First-principles data

bare Si(100) p(2×2) surface with tilted dimers, Si atom (bonded to F and 3 C) of intact adsorbed SiMe3F, surface concentration Γ = 0.85 nm⁻² by r²SCAN+rVV10 (remark: at best metastable, as a reacted form is lower) => bond length Si-F 1.70 Å, shortest bond length Si-C 1.84 Å, longest bond length Si-C 1.85 Å, height above the adsorbate-free surface's top heavy atom 2.7 Å
amorphous Si3N4 with 4.3 F and 4.3 NH per nm², surface Si atom (bonded to F and 3 N; 2.2 Å below the surface's top heavy atom) by r²SCAN+rVV10 (remark: one small patch, and a learned potential made the glass; the surface is metastable, as it has a lower form) => bond length Si-F 1.60 Å, shortest bond length Si-N 1.68 Å, longest bond length Si-N 1.70 Å